hexagonal LaSF (P6_3/mmc, hexagonal) by HSE -> computed VBM–CBM gap 2.84 eV [experiment: LaSF (tetragonal, PbFCl type, P4/nmm): optical gap 3.0 eV (diffuse reflectance)]